Calculated properties

half-Heusler ScNiSb (F-43m, cubic) was studied in DFT (r2SCAN), where its bulk modulus B_0 equals 113 GPa.
Within r²SCAN+rVV10 with HSE06 band edges, the orthorhombic KCuO2 (110)/trigonal ZrS2 (0001) heterojunction is found to have a valence band offset ΔE_v (positive if lower in ZrS2) of 0.182 eV and a conduction band offset ΔE_c (positive if lower in ZrS2) of 1.45 eV.